Calculated properties

orthorhombic Sr2AgZn (space group Amm2) by optB88-vdW => calculated energy band gap 0.00 eV
SrNiF4 (space group Cmc21), (010) surface, 21.5 Å film by HSE06 (remark: not the ground state) => calculated energy band gap 5.64 eV
monoclinic LaIn2BiSe4 (space group P2/m) by rSCAN => calculated energy band gap 0.21 eV
(010)-oriented orthorhombic Ta2Rh3 surface (space group Fdd2), 6.6 Å thick film by HSE06 => calculated energy band gap 0.00 eV
(100)-oriented monoclinic AgPb2ClBr4 surface (space group C2/m), 5.9 Å thick film by HSE12 => calculated energy band gap 3.37 eV
(0001)-oriented rhombohedral TaNb2Co9 surface (space group R-3m), 18.5 Å thick film by HSE06 => calculated energy band gap 0.00 eV
(110)-oriented chalcopyrite CuBSe2 surface, 9.3 Å thick film by PBEsol => calculated energy band gap 1.08 eV
(100)-oriented tetragonal Na2CdSnS4 surface (space group I-4), 9.7 Å thick film by r2SCAN => calculated energy band gap 2.45 eV
RbLiCdS2 (space group C2/m) by r2SCAN+D3(BJ)-ATM => calculated energy band gap 2.40 eV
(11-20)-oriented rhombohedral BaNiCu2 surface (space group R-3m), 6.2 Å thick film by r2SCAN+rVV10 => calculated energy band gap 0.00 eV
MnPd2Ga, (100)-oriented film, ~8 Å slab cut parallel to the {110} planes of the tetragonal parent structure by PBEsol+DMFT => calculated energy band gap 0.00 eV
BaCuO4 (space group P-1) by PBEsol+U => calculated energy band gap 0.83 eV